{"formula": "Pb3ZnSTe2Se", "sg": "Pm", "xc": "LDA", "volume [Å³ per atom]": 29}
{"formula": "CaAu2In2", "sg": "I4/mmm", "case": "(100) surface, 8.6 Å film", "xc": "rMS-RPBEl", "work function [eV]": 3.7}
{"formula": "ZrMoS4", "sg": "P-3m1", "case": "neutral vacancy on the S sublattice (site 3 of 4), 48-atom host supercell", "xc": "MS1", "density of states within about 0.4 eV of the Fermi level [states/eV per atom]": 0.299}
{"formula": "cuprite (red copper oxide)", "case": "Cu-site As, substituted fraction x = 1/16", "xc": "PBEsol", "remark": "doubtful: the moment doesn't fit the electron count, so bands are partly filled on this k-mesh", "net spin moment of the cell [μB]": 0.964, "largest spin moment on one atom [μB]": 0.143}
{"formula": "Co3Cu2", "sg": "Cm", "case": "Cu-site Au (next to 10 Co and 2 Cu), substituted fraction x = 1/12", "xc": "r²SCAN", "lattice constant a [Å]": 9.375, "lattice constant b [Å]": 2.497, "lattice constant c [Å]": 9.705, "mean distance from the doped site to its 12 nearest neighbours [Å]": 2.578, "change in volume per atom [%]": 2.115}
{"formula": "Ni3AgSn2Bi", "sg": "Cm", "case": "(010) slab, d_slab = 6.3 Å", "xc": "HISS", "density of states within about 0.2 eV of the Fermi level [states/eV per atom]": 0.396}
{"formula": "Hg3ZrS2Cl6", "sg": "P21/c", "case": "Au substituting for Hg (site 1 of 2), 1 in 6", "xc": "LDA", "remark": "doubtful", "net spin moment of the cell [μB]": 0.000, "largest spin moment on one atom [μB]": 0.000}
{"formula": "Sc4AuZnGa2", "sg": "R-3m", "case": "neutral vacancy on the Sc sublattice (next to 3 Au, 4 Ga and 1 Zn), 32-atom host supercell", "xc": "HSE06", "density of states within about 0.4 eV of the Fermi level [states/eV per atom]": 0.441}
{"formula": "Ti6CuGa2", "sg": "P-62m", "case": "Hf substituting for Ti (12-fold site), 1 in 18", "xc": "HISS", "density of states within about 0.4 eV of the Fermi level [states/eV per atom]": 0.676}
{"formula": "Ga24Al8AsN27P4", "sg": "P3m1", "xc": "PBEsol", "density of states within about 0.4 eV of the Fermi level [states/eV per atom]": 0.046}
{"formula": "TaPd2", "sg": "Immm", "case": "Ta-site Bi, substituted fraction x = 1/9", "xc": "r2SCAN+SOC", "remark": "doubtful: it includes the strain energy of another functional's geometry", "substitution energy [eV]": 2.0}
{"formula": "CeCuGe", "sg": "P63/mmc", "case": "neutral vacancy on the Ce sublattice, 24-atom host supercell", "xc": "PBEsol", "density of states within about 0.4 eV of the Fermi level [states/eV per atom]": 2.827, "spin polarisation near the Fermi level [%]": 41.82, "net spin moment of the cell [μB]": 3.778, "largest spin moment on one atom [μB]": 0.559}